Task: estimate the RPBE//r2SCAN+rVV10 result for the reaction H2O(g) → O(surface) + H2(g) on TiN (100) surface, bare before adsorption, with 1.4 × 10¹⁴ O atoms/cm² adsorbed (0.71 nm² surface cell) (remark: not checked against measurements; a rebuilt layer, which a real surface needn't reach).
Answer: avg. reaction energy, zero to current coverage -0.53 eV

Q: What does HSE06-D3(BJ)//r2SCAN+rVV10 give for the reaction As (second layer) + Si (top layer) → As (top layer) + Si (second layer) (direct exchange between the top two layers; the two bonded atoms swap places directly, with no adatom or vacancy to help) on clean strained-Si (001) surface (2×1, +3.0% in-plane strain) (2.51 nm² surface cell) (remark: not checked against measurements; a bare dimer is flat rather than buckled in some state; a higher saddle may lie on the way; a structure isn't fully relaxed; its electronic state is in doubt; on this stretched face a flat dimer may be lower)?
A: The activation energy barrier (E_a) is 1.44 eV and the reverse barrier relative to an intermediate state is 2.25 eV.